Calculated properties

TiV$_3$(0 0 1) surface (#63), 6.3 Å thick film / r²SCAN / mean nearest-neighbor separation: 2.480 Å / height difference between the highest and lowest nuclei in the film: 4.152 Å / minimum atomic pair distance r$_{min}$: 2.413 Å